First-principles data

LAK with a full core hole on r2SCAN geometries predicts that an O atom (neighbours Ga at 1.86 Å (which has 4 O), Ga at 1.98 Å (5 O), In at 2.18 Å (6 O), In at 2.26 Å (5 O); 3.97 Å from the defect) at an O vacancy (charge 0; the missing O was bonded to 2 In and 1 Ga; nearest metals In at 1.7 Å, In at 1.9 Å, Ga at 2.6 Å, Ga at 3.1 Å and Ga at 3.4 Å) in amorphous oxide with a metal composition of In:Ga:Zn = 3:2:1 (1 eV broadening, energy scale calibrated to ZnO's measured peak) (remark: not checked against measurements; a learned potential made the glass) has an O K-edge absorption cross section at the 1st of 3 peaks of 1.17 Mb, an O K-edge XAS intensity at the top of peak 2 of 3 (as a cross section) of 0.69 Mb and an O K-edge XANES peak cross-section (peak 3 of 3) of 0.71 Mb. PBEsol ΔSCF on r2SCAN geometries predicts that the Ga_As–Mg_Ga complex in GaAs (charge +3, atom: Mg with 3 As at 2.74 Å and 6 Ga at 2.77 to 3.26 Å, part of the defect) (remark: such values missed their lab check, which had only other elements; one k-point can split like atoms by about 0.3 eV; the frozen core may make Mg's shifts 10 to 20% too large; less sure, as charge may have moved towards the hole) has a Mg 2p binding energy minus that of magnesium substituting for gallium in charge state -1 of 2.02 eV. DFT (LDA) gives polar orthorhombic (Pca21) HfO2 with Ca on 6.25% of the cation sites and Ta on 12.5% of the cation sites (stress-free, one quasi-random Hf26Ta4Ca2O64 cell) a mean static k value at fixed strain of 23.0, a static relative permittivity εr along the long axis a at constant strain of 20.1, a low-frequency dielectric constant along [010], clamped cell of 26.7 and a clamped static relative permittivity along the polar axis c of 22.2. r2SCAN+rVV10 on rescaled rev-vdW-DF2 geometries predicts that substitutional Ta replacing one N atom at a depth of 4.3 Å beneath the TiN(100) surface (Ta relaxes off the site) (remark: the same calculation in rev-vdW-DF2 missed its lab check on pure metals) has a replacement energy of N by Ta, with solid Ta as the Ta source and gaseous NH3 minus 3/2 H2 as the N reservoir of 11.96 eV. r2SCAN ΔSCF on r2SCAN+rVV10 geometries predicts that a C atom (bonded to 3 H and Al; one of 2 alike) of intact adsorbed AlMe2(OiPr) on α-quartz SiO2(0001) with 9.7 geminal silanols per nm² (coverage 0.70 per nm²) (remark: not checked against measurements) has an initial-state part of the C 1s shift (relative to C bonded to 3 H and Al in gaseous AlMe2(OiPr)) of -0.35 eV. ωB97M-V with measured sublimation enthalpies predicts that the reaction Ru(acac)3(g) + 27/10 SiH4(g) → Ru(s) + 27/10 SiH3OC(CH3)(CHC(CH3)(O))(g) + 3/10 CO2(g) + 6/5 CH4(g) (acac: acetylacetonate) (remark: this method missed its lab check) has a change in enthalpy on reaction, ΔH, at 298 K of -3.03 eV. r2SCAN ΔSCF on HSE06 geometries predicts that an O atom (bonded to 1 Si at 1.64 Å and 2 Hf at 2.26 to 2.33 Å; 2.6 Å from the defect's centre; 1.0 Å into the amorphous HfO2 from the interface) at interstitial H (charge -1; 1.5 Å into the amorphous SiO2 from the interface) in a stack of amorphous HfO2 film on amorphous SiO2 (remark: atoms' shifts narrowly missed their lab check; one small model of the interface) has an O 1s core-electron binding energy shift (ΔCEBE), zeroed at the interior average of the amorphous HfO2 film without the defect of 0.15 eV. DFT (r2SCAN) predicts that tungsten interstitial in amorphous W2C (relaxed from the largest voids, mean over sites) (remark: this method missed its lab check; a learned potential made the glass; the glass settled further at some sites; an estimate, as the glass settled further at some sites; a lower path may be missing; some hops don't start from their lowest state; single hops understate the barrier to diffusion) has a solution energy at the saddle point of the lowest-barrier hop, relative to bulk W of 3.18 eV. DFT (LDA) predicts that rock salt-type GaN:Mg,Ge (4.17% Mg, 4.17% Ge, relative to all cations) (stress-free, one quasi-random Ga44Mg2Ge2N48 cell) (remark: the same calculation in r2SCAN+rVV10 missed its lab check) has an energy relative to the wurtzite-type (B4) structure of 817.6 meV per formula unit. r2SCAN+rVV10 predicts that one Mg atom on free-standing monolayer 1H-MoSe2 with O in place of one Se of the upper face (remark: not checked against measurements) has a penetration barrier from above, relative to the landing site of 3.82 eV and a penetration barrier from below, relative to the landing site of 3.03 eV. ωB97X-D3(BJ) predicts that the gas-phase oxidative addition Ru(PhEt) + HBr → RuH(PhEt)Br (PhEt: ethylbenzene) has a length of the reacting Br–H bond in the second reactant of 1.42 angstrom, a MBO of the reacting Br–H bond in reactant 2 of 0.99 and a Hirshfeld partial charge on the Br atom of the second reactant of -0.10 e. DFT (r2SCAN) gives Er on Al's site in GaAl7N8 (Cm) (an ordered alloy, on the 2a site with 4 N neighbours at a mean 1.90 Å) a non-4f unpaired-electron count for net charge +1 of 1 and a non-4f unpaired-electron count for net charge 0 of 0.0. PW6B95-D3(BJ)//ωB97X-D3(BJ) predicts that the gas-phase ligand-exchange reaction WOF4 + In(CH3)3 → WO(CH3)F3 + In(CH3)2F (remark: not checked against measurements) has a molar reaction enthalpy ΔrH at T = 298 K of 12.9 kJ/mol. DFT (r2SCAN) predicts that an O atom (bonded to 3 Ga and 1 Zn; to 2 Ga and 1 Zn without the defect; 3.43 Å from the defect) at interstitial H (charge -1; as a hydroxyl; nearest metals Ga at 2.4 Å, Ga at 2.4 Å, Ga at 2.6 Å, Ga at 2.9 Å and Ga at 3.0 Å) in amorphous gallium zinc oxide with an atomic Ga:Zn ratio of 2:1 (remark: such values missed their lab check; a learned potential made the glass; metals trap two of the electrons; includes a lasting rearrangement of the glass; the sign means little, as η is near 1) has a ¹⁷O QCC (C_Q) of -3.19 MHz and an asymmetry ηQ of the quadrupole coupling tensor of 0.99. HSE06-D3//r2SCAN+rVV10 gives RuCp2 adsorbed on bare tetragonal SrTiO3(001), SrO-ended (coverage 0.83 per nm², intact) (remark: not checked against measurements; the real surface's reconstruction is left out) an E_slab+ads − E_slab − E_ads,free of -1.35 eV. DFT (r2SCAN) gives a Ga atom (bonded to 4 O; 2.15 Å from the defect) at an O vacancy (charge 0; the missing O was bonded to 3 Ga; nearest metals Ga at 1.5 Å, Ga at 1.6 Å, Ga at 2.1 Å, Ga at 3.6 Å and Ga at 3.7 Å) in amorphous gallium zinc oxide with an atomic Ga:Zn ratio of 5:1 (remark: not checked against measurements; a learned potential made the glass; with the core hole its sign may differ) an initial-state Ga 1s core-level shift (CLS) from the mean Ga binding energy in the defect-free film of 0.25 eV and a ΔEB(Ga 1s, initial state) with respect to the same site in the defect-free cell of 0.37 eV. LAK on r2SCAN geometries predicts that an O atom (bonded to 3 In and 1 Ga; 3.94 Å from the defect) at an O vacancy (charge +2; the missing O was bonded to 2 In and 1 Ga; nearest metals Ga at 2.1 Å, In at 2.2 Å, In at 2.4 Å, Ga at 2.9 Å and Ga at 3.4 Å) in amorphous indium gallium oxide with an atomic In:Ga ratio of 1:2 (remark: such values missed their lab check; a learned potential made the glass; the sign means little, as η is near 1) has a ¹⁷O QCC (C_Q) of 1.46 MHz. binary-encounter-Bethe (BEB) theory on G0W0 levels//ωB97X-D3(BJ) predicts that gaseous TiMeCl (name: chloro(methyl)titanium) (remark: not checked against measurements) has a total electron ionization (EI) cross-section maximum of 11.5 Å² and an electron impact energy at maximum σ_ion of 68 eV. DFT (r2SCAN) gives W_Mo in AlMo3 (Pm-3n) a QTAIM atomic charge q(W) of -0.88 e, a local magnetic moment on W of 0 Bohr magnetons, a V_rel of 0.3 Å³, a nearest W–Mo separation of 2.49 angstrom and a nearest W–Al separation of 2.77 angstrom. PBEsol ΔSCF on r2SCAN geometries gives the F_O–Ti_Zr complex in monoclinic ZrO2 (charge +1, on the O site with 3 Zr at 2.05 to 2.16 Å, atom: O with 1 Ti at 1.88 Å and 2 Zr at 2.17 to 2.21 Å, 1.9 Å from the defect) (remark: such values missed their lab check) an O 1s XPS chemical shift vs. the equivalent site in the defect-free crystal of 0.31 eV and an O 1s core-level shift with respect to the site-averaged pristine bulk value of 0.09 eV. RPBE on r2SCAN geometries predicts that boron interstitial in amorphous Ta2N (relaxed from the largest voids, mean over sites) (remark: the same calculation in r2SCAN missed its lab check; a learned potential made the glass; some hops end in hardly any well; an estimate, as the glass settled further at some sites; single hops understate the barrier to diffusion) has a solution energy at the saddle point of the lowest-barrier hop, relative to bulk B of 0.80 eV. DFT (r2SCAN) gives a vanadium atom occupying a silicon lattice site next to a missing carbon atom in 4H-SiC (in its lowest form at each charge) (remark: the spin is unsure; not checked against measurements) a transition level ε(0/-) measured from the VBM of 1.34 eV, a d(ET − EV)/dp, 0/-1 level of -1 meV/GPa and a pressure coefficient of the energy separation from the (0/-1) level up to the CBM of 3 meV/GPa. r2SCAN+rVV10 gives a short-circuited metal-insulator-metal stack (metal: Mo(110), insulator: wurtzite Al0.67Sc0.33N(0001)) (8 cation planes thick, ordered alloy with zigzag chains of the rarer cation, bcc Mo strained to fit the film, single domain, with Si in place of all the outermost cations at its top interface, polarized away from the top interface) (remark: the same calculation in HSE06 missed its lab check; an interface reacted) a Schottky barrier for electrons ΦBn (P away from the contact) of 0.83 eV, an electron Schottky barrier height with polarization pointing toward the interface of 1.35 eV, a hole barrier Φh at the interface with negative bound polarization charge of 2.35 eV and a p-type Schottky barrier with polarisation pointing towards the interface of 1.83 eV. hybrid DFT (HSE06) gives the In_Ga–v_N complex in GaN (charge +2, spin 1/2, about Cs symmetry, nucleus: Ga with 3 N at 1.88 Å, 3.38 Å from the atom with the most spin) a nuclear quadrupole coupling constant (NQCC) of gallium-69 of 97.4 MHz, an asymmetry of the EFG tensor of 0.01, a spin density integrated over the atom's Voronoi cell of 0.084 electrons, a s-orbital spin population in the atom's PAW sphere of -0.002 electrons, a net p-electron spin within the atom's projector augmented-wave sphere of 0.015 electrons and a d-projected spin magnetization within the atom's PAW sphere of 0.006 electrons. DFT (r2SCAN) gives polar orthorhombic (Pca21) Hf0.5Zr0.5O2 with N on 3.12% of the anion sites and compensating vacancies on 1.56% of the O sites ((111) film at 0% biaxial strain, one quasi-random Hf16Zr16O61N2 cell, uniform polarization reversal with oxygen crossing the cation planes, through Pbcm) (remark: not checked against measurements) an energy barrier for polarization reversal of 177.1 meV per formula unit, an energy of the polarization-reversed state with respect to the starting state, for a fixed dopant arrangement of 17.6 meV per formula unit and a ½ΔP on switching, c-axis component of 68.2 μC/cm². DD-r2SCAN predicts that interstitial P in zinc-blende GaP (F-43m) (net spin 0 μB at charge +1 and 1 μB at charge 0, in a metastable form at charge 0) (remark: such values missed their lab check) has a relaxation energy in charge state +1, from the equilibrium geometry of charge state 0 of 0.60 eV, a S (q = +1, from the q = 0 geometry) of 41, a 1D effective phonon energy ħΩ, charge +1, +1/0 CCD of 14 meV, a relaxation energy in charge state 0, from the equilibrium geometry of charge state +1 of 0.32 eV, a S (q = 0, from the q = +1 geometry) of 22 and a 1D effective phonon energy ħΩ, charge 0, +1/0 CCD of 14 meV. rev-vdW-DF2 predicts that the reaction MoCl4* + Si* → MoCl3* + SiCl* on Si-terminated tetragonal MoSi2(112) precovered with 16.9 Si per nm² (1.24 nm² cell) (remark: this method missed its lab check on clean surfaces' barriers; the surface itself rearranges; the layer rearranges into a lower form than its reference; the layer has a lower arrangement that the search missed) has an activation energy Ea (reference: reactants adsorbed separately) of 0.61 eV. PBE0-D3(BJ) on r2SCAN+rVV10 geometries gives the reaction Y-O + H2 → Y-H + H-O of one molecule with one Y-O bond in a-Y2O3 (at one 2.28 Å bond picked for a low product, with the attacked Y bonded to 6 O, and the leaving O to 4 Y at angles of 89°, 100° and 134° to the bond) (remark: not checked against measurements; a learned potential made the glass; the search is unsure in glasses with a metal) a relative energy ΔE of the reactant complex (free gas + empty glass = 0) of 0.21 eV. DFT (r2SCAN) predicts that Zn segregated at the Σ3 (112)[1-10] symmetric tilt grain boundary in fcc Rh (one solute atom per 0.71 nm²) (remark: only its sign was checked against measurements) has a Rice-Wang change in work of separation per solute atom, solute at its most stable site on either fracture surface (negative if embrittling) of -0.63 eV and a segregation-induced change in ideal work of fracture per unit area, solute at its most stable site on either fracture surface of -0.14 J/m². r2SCAN+rVV10 predicts that acetylacetone (enol) adsorbed on fluorinated α-Al2O3(0001), with 5.1 terminal F and 5.1 bridging F per nm² (coverage 0.73 per nm², intact) (remark: a bond of the surface opens) has a q_ads (Bader, net) of 0.05 e and an adsorption-induced vacuum level shift of -2.28 eV. DFT (r2SCAN) predicts that Ni_Pt in Al2Pt (Fm-3m) (rich limits set by the pure elements or spontaneous vacancies, ignoring other compounds) (remark: not checked against measurements) has a solution energy of Ni under Pt-rich conditions, relative to bulk Ni of 1.64 eV and a solution energy of Ni under Al-rich conditions, relative to bulk Ni of -1.26 eV. r2SCAN on r2SCAN+rVV10 geometries predicts that a free-standing (001) film of 6 cation layers cut from polar orthorhombic (Pca21) ZrO2 (polar axis c, 1×2 cell, with 2 × (OH⁻ added on the positive face and H⁺ added on the negative face), doped with 1 Ca for Zr and 1 O vacancy per 53 Å² cell, dopants in the middle layers) (remark: not checked against measurements; includes a rearrangement of a face; sensitive to the arrangement of H; its sign can depend on which middle layer the dopants took) has a change in E_vac(positive polar face) − E_vac(negative polar face) due to doping of -1.27 eV.